Formula & Symmetry & Theory & Remark & Pb2SnSTe2–Pb2SnSSe2 mixing energy (P3m1 endmembers as reference) [meV per atom] \\
\hline
Sn2Pb4S2Te3Se & Cm & HSE03 & doubtful: it includes the strain energy of another functional's geometry & 6.679 \\